Simulation summary

GGA-PBEsol run on Cu_5 cluster on the clean MgO(100) surface, lowest-energy geometry found, no chemical reaction with the support (remark: the same calculation in r2SCAN+rVV10 missed its lab check) finished: Eb/n relative to isolated adatoms (positive = attractive) = 1.27 eV, binding energy of one atom to the rest of the adsorbed cluster, relative to an isolated adatom (positive if bound) = 1.70 eV, E_form per atom (vs. bulk metal) = 1.58 eV, binding energy per atom relative to free atoms (positive = bound) = 2.50 eV, dissociation energy into adsorbed 3-atom and 2-atom clusters = 1.93 eV
PBEsol+SOC + Boltzmann transport run on fcc Ir(100) under a thin melt-quenched Ta layer, layer of 26 atoms per nm², mean of 2 samples, 118 Å² surface cell (remark: the same calculation in r2SCAN missed its lab check; a learned potential made the layer; so thin a layer can crystallize, which makes the result depend on the cell; the samples are probably one ordered structure) finished: 1 - p (0 for a specular surface) = 0.610, excess resistivity × film thickness per surface, thick-film limit = 4.69 μΩ cm nm
GGA-PBEsol run on sphalerite-structure GaN:(Ca,Zr) with 16.7 at.% Ca and 16.7 at.% Zr relative to all cations, stress-free, Ga32Ca8Zr8N48 SQS supercell, one configuration (remark: not checked against measurements) finished: a lattice parameter = 4.692 Å
transition-state theory on rev-vdW-DF2//r²SCAN+rVV10 run on amorphous InGaZnO4 with 6.9 OH per nm², reaction O-[C3H9Si]* + MoO2Cl2 → O-MoO2Cl* + [C3H9Si]Cl at a full inhibitor layer of (dimethylamino)trimethylsilane (bound by SiMe3(NMe2) + H* → SiC3H9* + C2H7N; 3.4 per nm²), less one molecule per cell,, 1.16 nm² cell, gas at 10 Pa (remark: not checked against measurements; an unconfirmed saddle; one patch of a glass that a learned potential made; other bonds change too; the slab has a lower form; with estimated vibrations) finished: base-10 logarithm of the per-site net rate in s⁻¹ at 250 °C, assuming no competing reactions = -8.0, base-10 logarithm of the per-site net rate in s⁻¹ at 400 °C, assuming no competing reactions = -6.2, base-10 logarithm of the per-site net rate in s⁻¹ at 550 °C, assuming no competing reactions = -5.0
ωB97M-V/SMD//B3LYP-D4 run on third activated complex formed as water breaks the Si–N bond of Si(NH2)3-NHSi(NH2)3 (a cluster mimicking silicon nitride) with the help of H3PO4 in an aqueous medium, 3 further explicit waters, etchant at 1 mol/L, associative path; at this point: H transfer finished: WBI of the Si–N bond to the leaving group = 0.57, q_IAO(central Si) = 1.73 e, IAO atomic charge on the departing N atom = -1.06 e
r²SCAN+rVV10 run on one CH4 molecule on free-standing nanoporous graphene (one C6 ring removed, 6 edge atoms each passivated by one H), physisorbed configuration finished: center-of-mass height h_COM measured from the sheet midplane = 2.66 Å, COM-to-defect-center distance projected onto the sheet plane = 0.02 Å, molecular Bader charge = 0.00 e, shortest distance from the molecule's H to the sheet's H = 2.47 Å, d_min(H_mol–C_sheet) = 2.98 Å, longest C-H bond length in the molecule = 1.092 Å
PBE0-D3(BJ)//ωB97X-D3(BJ) run on SiHF⁻ + Br dissociation channel of electron attachment to an isolated SiHFBr molecule (remark: not checked against measurements) finished: thermochemical onset at 0 K = 2.01 eV
RPBE + dilute-defect thermodynamics run on OsSi (Pm-3m, cubic), Si monovacancy (remark: not checked against measurements; may not be converged with the cell's size) finished: effective defect formation energy in the stoichiometric compound at low temperature = 0.94 eV
transition-state theory on ωB97M-V//PBE0-D3(BJ) run on the gas-phase reaction TiCl4 + H2O → TiCl3(OH) + HCl (remark: not checked against measurements; the barrier from the reactants' complex may be much higher) finished: lg(k′/s⁻¹) at 200 °C and 100 Pa coreactant partial pressure, pseudo-first-order = -1.4, lg(k′/s⁻¹) at 300 °C and 100 Pa coreactant partial pressure, pseudo-first-order = -0.5, lg(k′/s⁻¹) at 400 °C and 100 Pa coreactant partial pressure, pseudo-first-order = 0.1
HSE06 hybrid DFT run on beta-Si3N4, N-site O, charge -2, spin 1/2, on the N site with 3 Si at a mean 1.74 Å, about C1 symmetry, nucleus: Si with 3 N at 1.80 to 1.84 Å, 2.72 Å from the atom with the most spin (remark: this charge is never the stable one; the isotropic part lacks core polarization) finished: isotropic ²⁹Si hyperfine parameter A_iso = 135 MHz, anisotropic part b of the silicon-29 hyperfine interaction (where A∥ = a + 2b) = -16.7 MHz
RPBE at r²SCAN's lattice run on zincblende Si0.5Ge0.5 (F-43m, cubic), F in an interstitial position next to H in an interstitial position, C_3v configuration, 0 charge state, in the ordered alloy finished: H–Ge bond length at the defect (64-site supercell, single k-point) = 1.589 Å, F–Si bond length at the defect (64-site supercell, single k-point) = 1.741 Å
RPBE//r²SCAN+rVV10 run on clean Si(100) p(2×2) with asymmetric dimers, removal of one surface atom as Si(g), surface area of 1.18 nm² per cell (remark: not checked against measurements; an upper bound) finished: removal energy at the easiest site found, with any ligands taken from the surface = 5.56 eV